Simulation summary

Crystal  System  Theory  Remark  Energy of the doublet relative to the quartet [kJ/mol]
gaseous CoO(CO)3  -  PW6B95-D3(BJ)//ωB97X-D3(BJ)  the doublet is spin-contaminated, so the true gap may be twice this  9.1
gaseous Co(tfac)2  tfac: trifluoroacetylacetonato  r2SCAN-D4//PBE0-D3(BJ)  -  17.3
gaseous ReBr4  -  ωB97M-V//PBE0-D3(BJ)  a ground state's spin is unsure  19.8
gaseous IrF5I  -  ωB97M-V//ωB97X-D3(BJ)  the doublet is spin-contaminated, so the true gap may be twice this; strong spin-orbit coupling is left out  4.7
gaseous TiEt  -  ωB97M(2)//PBE0-D3(BJ)  a ground state's spin is unsure  24.2
gaseous Mo(Me-amd)3  Me-amd: N,N'-dimethylacetamidinato  ωB97M(2)//PBE0-D3(BJ)  -  33.8
gaseous Ir(HCOO)F5  -  PW6B95-D3(BJ)//ωB97X-D3(BJ)  the doublet is spin-contaminated, so the true gap may be twice this; strong spin-orbit coupling is left out  14.8
gaseous Co(iPr-amd)2  iPr-amd: N,N'-diisopropylacetamidinate  ωB97M-V//PBE0-D3(BJ)  -  59.7